DFT results

crystal & symmetry & theory & volume [Å³ per atom] \\
\hline
H4 P2 Sr3 & C2/m, no. 12 & r2SCAN+rVV10 & 19.4 \\